Simulation summary

r²SCAN+rVV10 run on cadmium zinc selenide (CdZnSe₂) in Pnma finished: linear pressure coefficient of Eg = 50.8 meV/GPa, calculated band-gap deformation potential dE_g/d ln V = -2.45 eV, calculated hydrostatic deformation potential of the lowest direct gap (dE/d ln V) = -2.45 eV, bulk modulus = 48.1 GPa
r2SCAN run on TaRh in P4/mmm finished: N_5d(EF) of Ta in states/(eV·Ta atom) = 0.87, N_4d(EF) of Rh in states/(eV·Rh atom) = 0.37
r²SCAN+rVV10 run on C22H16Cd3N30S6 in P-1 finished: average Cd Bader charge = 1.32 e, average C Bader charge = 0.93 e, average N Bader charge = -0.95 e, average H Bader charge = 0.19 e, average S Bader charge = 0.17 e
r²SCAN+U run on Sr4Ca4Mn7FeO24 in Cm finished: calculated E_CBM − E_VBM in the gapped spin channel = 1.10 eV
r2SCAN run on Nb6FeP2 in P-62m finished: largest spin magnetic moment in an atom-centered sphere = 1.04 Bohr magnetons
r2SCAN run on Au-Zn-Sn compound AuZnSn₂ in R3m finished: imaginary dielectric function ε2 (interband only) at 0.5 eV = 62, imaginary dielectric function ε2 (interband only) at 0.75 eV = 29, imaginary dielectric function ε2 (interband only) at 1 eV = 36, imaginary dielectric function ε2 (interband only) at 1.25 eV = 38, imaginary dielectric function ε2 (interband only) at 1.5 eV = 26, imaginary dielectric function ε2 (interband only) at 2 eV = 26
r2SCAN run on Ta2Ir2Au in P4/mbm, 193Ir Mössbauer spectrum finished: isomer shift at Ir nuclei with respect to a metallic Ir absorber = 1.57 mm/s
HSE06 run on LiVO2(TeO3) in P212121 finished: calculated band-gap energy = 4.02 eV
r²SCAN+rVV10 run on Ba-In-Bi compound BaIn₂Bi in P4/mmm finished: density of states at the Fermi level with spin-orbit coupling = 0.50 per eV per atom
r2SCAN run on calcium cobalt nitride (Ca₇CoN₆) in Pbcn finished: conduction-band effective mass = 5.20 mₑ
r²SCAN+U run on lithium cobalt fluoride (Li₅CoF₈) in Cmmm finished: calculated band-gap energy = 3.86 eV
r²SCAN+rVV10 run on Gd₂GeI₂ in P3̄m1 finished: bulk/shear modulus ratio = 1.75, compressional wave velocity = 2.74 km s⁻¹, vt = 1.56 km s⁻¹, mean sound speed = 1.73 km s⁻¹, Debye temperature TD = 160 K, lower limit of lattice thermal conductivity = 0.31 W/(m·K)
r²SCAN+rVV10 run on francium protactinium telluride (Fr₃PaTe₈) in I4̄2m finished: E_hull = 3 meV atom⁻¹, ρ_calc = 5.87 g cm⁻³, formation energy with SOC = -0.851 eV/atom
HSE06 run on NaClF2 in R-3m finished: calculated direct band gap = 4.28 eV, calculated band gap with SOC = 4.16 eV
r2SCAN run on scandium iron tin carbide (Sc₂FeSnC) in P4/mmm finished: calculated band gap with SOC = 0.00 eV
r²SCAN+U run on Ca3CuNi2(PO4)4 in C2/c finished: calculated band-gap energy = 2.34 eV
r²SCAN+rVV10 shifted to the HSE06 gap run on bismuth copper sulfide (Bi₂CuS₃) in P1̄ finished: calculated offset of the absorption onset above the band gap = 0.60 eV, direct absorption onset at α = 10 μm⁻¹ = 1.56 eV, direct optical absorption coefficient α at λ = 589 nm = 22 per μm, ideal solar cell efficiency for a 0.5 μm thick absorber with direct absorption only = 13.9 %
r2SCAN run on NaBaP3O9 in P212121 finished: bulk/shear modulus ratio = 1.59, compressional wave velocity = 4.61 km s⁻¹, vt = 2.69 km s⁻¹, mean sound speed = 2.99 km s⁻¹, Debye temperature TD = 368 K, lower limit of lattice thermal conductivity = 0.95 W/(m·K)
HSE06 run on CH5S in Cc finished: calculated band-gap energy = 0.00 eV
r2SCAN run on titanium aluminum antimonide (TiAlSb) in I4/mmm finished: imaginary dielectric function ε2 (interband only) at 3 eV = 17, imaginary dielectric function ε2 (interband only) at 5 eV = 17
r²SCAN+U run on CaFe₂Si₄O₁₂ in C2 finished: splitting between the top valence band and the next same-spin band = 0.01 eV
r2SCAN run on V-Fe-Zn compound VFeZn in P3m1 finished: ρ × λ (worst axis) = 14.4 ×10⁻¹⁶ Ω m², spin polarization P of the electric current = 49 %
r2SCAN run on Y₃MgRhPt₂Zn₂ in Amm2 finished: DOS at the Fermi level = 0.51 per eV per atom
r2SCAN run on MnPt14Ga in Amm2 finished: average Mn Bader charge = 1.07 e, average Pt Bader charge = -0.14 e, average Ga Bader charge = 0.86 e
r²SCAN+rVV10 run on CuZnTe2 in I-42d finished: imaginary dielectric function ε2 (interband only) at 0.5 eV = 14, imaginary dielectric function ε2 (interband only) at 0.75 eV = 22, imaginary dielectric function ε2 (interband only) at 1 eV = 8.0, imaginary dielectric function ε2 (interband only) at 1.25 eV = 3.8, imaginary dielectric function ε2 (interband only) at 1.5 eV = 1.9, imaginary dielectric function ε2 (interband only) at 2 eV = 0.72
r²SCAN+rVV10 run on Y₆Sb₃TeSe₂ in C2/m finished: Y 4d PDOS per atom integrated over occupied states = 2.1, occupied Y 4d band centre relative to EF = -3.44 eV, Sb 5s PDOS per atom integrated over occupied states = 1.5, occupied Sb 5s band centre relative to EF = -9.98 eV, Sb 5p PDOS per atom integrated over occupied states = 3.9, occupied Sb 5p band centre relative to EF = -3.03 eV
r2SCAN run on PtCuGa in C2/m finished: ρ × λ (worst axis) = 13.4 ×10⁻¹⁶ Ω m²
r²SCAN+rVV10 run on Ba₅Se₄Br in Immm finished: imaginary dielectric function ε2 (interband only) at 0.5 eV = 0.55, imaginary dielectric function ε2 (interband only) at 0.75 eV = 0.22, imaginary dielectric function ε2 (interband only) at 1 eV = 0.12, imaginary dielectric function ε2 (interband only) at 1.25 eV = 0.07, imaginary dielectric function ε2 (interband only) at 1.5 eV = 0.04, imaginary dielectric function ε2 (interband only) at 2 eV = 0.03
r²SCAN+rVV10 run on BaGa2UCl8 in Pmmm finished: average volume of barium atoms by Bader partitioning = 26.1 Å3, average volume of gallium atoms by Bader partitioning = 22.8 Å3, average volume of uranium atoms by Bader partitioning = 19.0 Å3, average volume of chlorine atoms by Bader partitioning = 29.6 Å3
r²SCAN+rVV10 run on CsNCl in P2₁/c finished: electron mass parallel to the c-axis = 6.1 mₑ, electron effective mass along b = 23 mₑ
r2SCAN run on V-Rh-Ga compound V₁₂Rh₃Ga in Pmmm finished: cell volume per atom = 13.4 Å^3/atom
r2SCAN run on V-Pt-Sn compound V₆PtSn in Pm3̄ finished: volume-normalized absorption cross section of a small nanosphere in water (400–700 nm) = 11 μm²/μm³, volume-normalized absorption cross section of a small nanosphere in water (700–1350 nm) = 3.0 μm²/μm³